Computed values

InAs0.8125Sb0.1875/In0.125Al0.875As0.4375Sb0.5625 on In0.75Al0.25As(001)
functional: HSE06 + SOC
CBO (In0.125Al0.875As0.4375Sb0.5625 relative to InAs0.8125Sb0.1875): 1.13 eV
VBO (InAs0.8125Sb0.1875 relative to In0.125Al0.875As0.4375Sb0.5625): 0.262 eV
theoretical energy gap of InAs0.8125Sb0.1875: 0.111 eV
theoretical energy gap of In0.125Al0.875As0.4375Sb0.5625: 1.51 eV